DFT results

Co5Cu2 (space group R-3m) | BEEF-vdW | magnetization M 1.15 μ_B/atom
Cs2NaTiCl6 (space group Fm-3m) | DFT (r2SCAN) | magnetization M 0.10 μ_B/atom
Sr3CaFePtO8 (space group Amm2) | hybrid DFT (HSE06) | magnetization M 0.29 μ_B/atom
CoPdNi2(11-20) surface (space group P-6m2), 5.1-Å-thick slab | DFT (r2SCAN) | magnetization M 0.94 μ_B/atom